amorphous SiO2 with 4.1 Si-CH3 per nm², Cl atom (bonded to Si of the surface) of reacted Cl2 (split into CH3Cl (with CH3 from the slab, with no bond to the surface) and Cl (on Si)), coverage 0.69 per nm² by r2SCAN+rVV10 (remark: one small patch, and a learned potential made the glass; other products may be lower) => adsorbate–surface Cl–Si bond length 2.02 angstrom, Δz above the uppermost heavy atom of the adsorbate-free surface 0.4 angstrom